Simulation summary

bare TiN(100) + 5.6 O/nm², recoil ejection of O from the surface, single trajectory, topmost O bonded to 2 Ti atoms of the slab and given 9.942 eV of kinetic energy along the outward normal, 0.71 nm² supercell, T = 0 K by r2SCAN molecular dynamics → greatest force pulling the O back 6.41 eV/Å, rise of the O at the greatest force 0.80 Å, angle of its flight from the normal (as the O comes clear) 0 degrees, kinetic energy of its lateral motion (as the O comes clear) 0.00 eV, kinetic energy of the slab (as the O comes clear) 0.34 eV, largest displacement in the slab (as the O comes clear) 0.25 Å
fluorinated monoclinic ZrO2(001), with 7.5 bridging F per nm², recoil ejection of O from the surface, kick along the outward normal to the O atom, which has 2 O-Zr bonds to the surface and lies 0.22 Å below the highest atom, 1.07 nm² cell at 0 K, one trajectory after a recoil of 10.43 eV by r2SCAN molecular dynamics → greatest force pulling the O back 6.38 eV/Å, rise of the O at the greatest force 0.80 Å, angle of its flight from the normal (as the O comes clear) 21 degrees, kinetic energy of its lateral motion (as the O comes clear) 0.12 eV, kinetic energy of the slab (as the O comes clear) 0.28 eV, largest displacement in the slab (as the O comes clear) 0.23 Å
α-cristobalite SiO2(101) with 4.9 Si-CH3 per nm², recoil ejection of O from the surface, T = 0 K, cell area A = 1.63 nm², E$_{recoil}$ = 11.92 eV, outward and ⊥ surface, O bound to 2 substrate Si atoms, height −2.45 Å relative to the topmost atom, single trajectory by r2SCAN molecular dynamics → greatest force pulling the O back 7.66 eV/Å, rise of the O at the greatest force 0.98 Å, angle of its flight from the normal (as the O comes clear) 18 degrees, kinetic energy of its lateral motion (as the O comes clear) 0.03 eV, kinetic energy of the slab (as the O comes clear) 1.56 eV, largest displacement in the slab (as the O comes clear) 2.05 Å